Simulation summary

Formula & System & Theory & Remark & Energy of the electron valley a fraction 0.33 from Γ toward Z, referenced to the CBM, undoped host [eV] & Change in the conduction valley energy at 0.33 of the Γ→Z path relative to the band edge due to doping [eV] \\
\hline
Si₃Ge (space group P-4m2) in which Ti replaces 6.25% of the Ge atoms (7.5×10²⁰ cm⁻³) & ordered alloy, periodic array of neutral dopants, at the undoped r2SCAN lattice, no spin-orbit coupling & HSE06 on r2SCAN geometries & not checked against measurements & 0.179 & -0.035 \\